- monoclinic Ga2O3, lithium–silicon defect pair (Li_Ga–Si_Ga), q = 0, S = 1/2, 4-fold and 4-fold coordinated Ga sites with mean O–Ga distances of 1.84 and 1.84 Å, approximate C1 symmetry: r²SCAN on HSE06 geometries total spin-up minus spin-down population of the Ga atoms -0.02 electrons, total spin-up minus spin-down population of the Li atoms -0.01 electrons, total spin-up minus spin-down population of the O atoms 1.03 electrons, total spin-up minus spin-down population of the Si atoms 0.00 electrons
- InGaZnO4 (No. 10), tungsten–zinc defect pair (W_In–Zn_Ga), Ga/Zn order: rows, net charge: +1, spin: 1/2, site: In (6 O, d_avg = 2.19 Å), approx. point group: C1: HSE total spin-up minus spin-down population of the Ga atoms 0.01 electrons, total spin-up minus spin-down population of the In atoms 0.03 electrons, total spin-up minus spin-down population of the O atoms 0.19 electrons, total spin-up minus spin-down population of the W atoms 0.77 electrons, total spin-up minus spin-down population of the Zn atoms 0.01 electrons
- GaN, lithium–hydrogen defect pair (Li_Ga–H_i), q = 0, S = 1/2, approximate Cs symmetry: r²SCAN on HSE06 geometries total spin-up minus spin-down population of the Ga atoms -0.03 electrons, total spin-up minus spin-down population of the H atoms 0.00 electrons, total spin-up minus spin-down population of the Li atoms 0.03 electrons, total spin-up minus spin-down population of the N atoms 1.00 electrons